DFT results

With PBEsol, we obtain for GeHf5N8 [Pm] a lowest Γ-point phonon frequency excluding acoustic modes (imaginary reported as negative) of 72.25 1/cm, an average high-frequency dielectric constant of 6.660 and a long-wavelength index of refraction (isotropic average) of 2.581.

Calculations on InGaPAs [R3m] (+1% biaxial strain in the (0001) plane, other dimensions held) with PET-OMat-S (machine-learned potential) yield a lowest Γ-point phonon frequency excluding acoustic modes (imaginary reported as negative) of 54.19 1/cm.